Simulation summary

Within r2SCAN+rVV10, the band of the symmetric Ge-H stretch of GeH3 bonded to Si (one mode per cell) at the reacting site after the step Ge2H6(g) → GeH3* + GeH3* (at neighbouring atoms of two dimers in one row (bare Si and bare Ge)) on otherwise H-covered Si(001)-2×1 (2.4 nm² cell) (remark: not checked against measurements; this method's intensities are noisy on Si and Ge, and weak ones by twofold or more; the product may have lower forms) is found to have a surface-normal component of the infrared intensity per cell of 29 km/mol.
Within PBEsol, the band of the Si-O stretch of OH bonded to Si (mixed with the motion of the slab's own bonds; the lower in wavenumber of 2 such; 5 modes per cell) on α-quartz SiO2(10-10) with 7.6 vicinal silanols per nm² (1.3 nm² cell) (remark: not checked against measurements) is found to have a surface-normal component of the infrared intensity per cell of 8.7 km/mol.